First-principles data

Q: What does PBEsol give for Ni3As2O8 [P-1] (remark: without LO-TO splitting)?
A: The highest phonon wavenumber at q = 0 (without LO–TO splitting) is 824 1/cm.

Task: estimate the PBEsol result for NbPt [P4/mmm].
Answer: volume per atom 15.8 Å³/atom

Task: estimate the PBEsol result for MgGe2O5 [Cmcm].
Answer: volume per atom 10.7 Å³/atom

Task: estimate the PET-OMAD-S (machine-learned potential) result for In2Ga2AlAs5 [I-4m2] (on the lattice of In2Ga2AlSb5).
Answer: frequency of the lowest Γ-point optical mode (negative values denote imaginary frequencies) 43.74 1/cm